First-principles data

Compound; Symmetry; Case; Method; Result
AuTlBr4; C2/m; -1.5% biaxial strain in the (010) plane; SCAN; computed minimum direct band gap 1.102 eV
SnHfO3; R3m; -4.5% biaxial strain in the (0001) plane; PBEsol; computed minimum direct band gap 2.544 eV
Ni5Al3; Cmmm; -1% biaxial strain in the (100) plane; PET-OMat-S (machine-learned potential); "elastic strain energy 1.264 meV per atom; half-trace of the in-plane stress tensor (compression negative) -1.783 GPa"
ordered CdS0.8Se0.2; Cm; -; HSE06; computed minimum direct band gap 1.883 eV
AgAu; P4/nmm; on the lattice of AgIn; HSE03+SOC; density of states N(E) averaged over approximately EF ± 0.2 eV 0.285 states/eV per atom
MgScRh; I4mm; -; optPBE-vdW; min. optical phonon freq. at Γ (imag. as negative) 169.0 cm^-1
MgFePt2; P4/mmm; -; PBEsol; heat of formation -0.48 eV atom⁻¹
Bi4AsPSe3S; Cm; -; r2SCAN; volume 27.8 Å^3/atom